Simulation summary

crystal & symmetry & system & theory & remark & surface energy per unit area [J/m2] \\
\hline
Ni₂AgSn & Ama2 & (100) surface plane, t_film = 4.4 Å & r2SCAN+SOC & doubtful: it includes the strain energy of another functional's geometry & 0.98 \\
lithium zinc orthophosphate & I4̄ & (100) surface plane, t_film = 9.5 Å & optB88-vdW & doubtful: it includes the strain energy of another functional's geometry & 0.91 \\
Ti₃RhZn₂ & P4mm & (110) surface plane, t_film = 8.8 Å & BLYP & doubtful: it includes the strain energy of another functional's geometry & 1.47 \\
LaPt₄CuGa₂ & R3̄m & (112̄0) surface plane, t_film = 6.4 Å & rev-vdW-DF2 & doubtful: it includes the strain energy of another functional's geometry & 1.48 \\
YbNiGa & Pnma & (001) surface, 11.0 Å film & HSEsol & doubtful: it includes the strain energy of another functional's geometry & 1.23 \\
Zr5TiC6 & C2/m & (100) surface, 13.8 Å film & HISS & doubtful: it includes the strain energy of another functional's geometry & 1.68 \\
Mg₂Zn₃SSe₄ & Cm & (010) surface plane, t_film = 6.0 Å & PET-OMat-S (machine-learned potential) & - & 0.41 \\
SrCa2N2 & P-3m1 & (11-20) surface, 7.9 Å film & mBEEF & doubtful: it includes the strain energy of another functional's geometry & 1.00 \\